When orthorhombic NbW2MoC4 (Cmm2, #35) is calculated with DFT-PBEsol, the Debye temperature from elastic constants is 661.0 K.
We ran DFT-PBEsol on tetragonal NbSbP2O10 (P4mm, #99) and found that its Debye temperature from elastic constants is 613.9 K.
We ran PET-MAD-S 1.6 (machine-learned potential) on monoclinic Ba4RhAsBrCl (P2/m, #10) and found that its Debye temperature from elastic constants is 181.4 K.
When Ba2MgCrO6 (Fm-3m) is calculated with DFT-r2SCAN, the Debye temperature from elastic constants is 530.5 K.
When BeTe (Cmc21) is calculated with DFT-r2SCAN, the Debye temperature from elastic constants is 337.8 K.
We ran MACE-MPA-0 (machine-learned potential) on triclinic Li2V2SeS5 (P1, #1) and found that its Debye temperature from elastic constants is 170.9 K.
We ran DFT-PBEsol on rhombohedral Ti2Ge3C5 (R3m, #160) and found that its Debye temperature from elastic constants is 607.4 K.
When cubic RuPtGaAl (F-43m, #216) is calculated with DFT-PBEsol, the Debye temperature from elastic constants is 340.6 K.